A substitutional Tc impurity at the Al site (Tc_Al) in wurtzite aluminum nitride (P63mc, hexagonal) (charge +1, spin 1/2, about Cs symmetry, nucleus: Al with 4 N at 1.86 to 1.95 Å, 2.93 Å from the atom with the most spin) was studied in DD-PBE0 on HSE06 geometries, where its quadrupole coupling constant C_Q(²⁷Al) equals 8.19 MHz and its local spin population from Voronoi analysis equals 0.010 electrons.
Ge on Al's site next to Mg on Al's site in alpha-Al2O3 (R-3c) (charge +1, spin 1/2, about C1 symmetry, nucleus: Al with 6 O at 1.83 to 2.01 Å, 1.85 Å from the atom with the most spin) was studied in r2SCAN on HSE06 geometries (remark: HSE06, which gave the structure, may spread the hole too far), where its quadrupole coupling constant C_Q(²⁷Al) equals 2.89 MHz and its local spin population from Voronoi analysis equals -0.006 electrons.